Simulation summary

Within HSE06-D3(BJ)//r2SCAN+rVV10, the ligand transfer F* + BBr3 → Br* + BFBr2, which hands Br to a top Hf atom (originally bonded to 6 F) on HfF4(100) surface (cell area 1.52 nm²) (remark: not checked against measurements) is found to have an energy of the most strongly bound state found (relative to the separated reactants) of -1.14 eV and a reaction energy (from the most strongly bound state found to the separated products) of 0.66 eV.
The ligand transfer F* + SiCl(CH3)3 → Cl* + SiF(CH3)3, which hands Cl to a top Sc atom (originally bonded to 5 F) on (100) ScF3 at the fivefold site (cell area 1.62 nm²) was studied in rev-vdW-DF2//r2SCAN+rVV10 (remark: not checked against measurements), where its energy of the most strongly bound state found (relative to the separated reactants) equals -1.44 eV and its reaction energy (from the most strongly bound state found to the separated products) equals 1.22 eV.